## K3Zn2F7 [I4/mmm], at 300 K
r2SCAN meta-GGA results
lattice component of thermal conductivity (κ$_l$): 2.0 W m⁻¹ K⁻¹
isotopically pure lattice thermal conductivity: 2.0 W m⁻¹ K⁻¹
lattice thermal conductivity at a crystallite size of 100 nm: 1.8 W m⁻¹ K⁻¹
lattice thermal diffusivity: 0.78 mm²/s
ρc_v: 2.60 MJ/(m³ K)
anharmonic phonon linewidth as a percentage of phonon frequency (weighted by heat capacity): 6.7

## O3-NaScO$_2$, 600 K
r2SCAN meta-GGA results
lattice component of thermal conductivity (κ$_l$): 5.8 W m⁻¹ K⁻¹
isotopically pure lattice thermal conductivity: 5.8 W m⁻¹ K⁻¹
lattice thermal conductivity at a crystallite size of 100 nm: 4.9 W m⁻¹ K⁻¹
lattice thermal diffusivity: 1.7 mm²/s
ρc_v: 3.35 MJ/(m³ K)
anharmonic phonon linewidth as a percentage of phonon frequency (weighted by heat capacity): 4.0